Formula  Case  Theory  Remark  μ of the departing fragment within its integration spheres at 17.8 fs [μB]  μ of the departing fragment within its integration spheres at 35.8 fs [μB]  μ of the departing fragment within its integration spheres at 56.8 fs [μB]  μ of the departing fragment within its integration spheres at 82.3 fs [μB]  μ of the departing fragment within its integration spheres at 113.8 fs [μB]  μ of the departing fragment within its integration spheres at 157.3 fs [μB]
fluorinated monoclinic HfO2(001), with 7.6 bridging F per nm², then modified (added HF: 0.9 per nm²)  recoil ejection of HfF3 from the surface, kick along the outward normal to the group HfF3 as a whole with ligands that it shared with its neighbours, which has 4 Hf-O and 2 F-Hf bonds to the surface and whose Hf lies 1.74 Å below the highest atom, 1.06 nm² cell at 0 K, one trajectory after a recoil of 11.89 eV, the departing fragment being the kicked atoms with any ligands that hung on them, less any that have broken away  r2SCAN molecular dynamics  may be off, as the trajectory didn't conserve energy well  0.00  0.00  0.00  0.00  0.00  0.00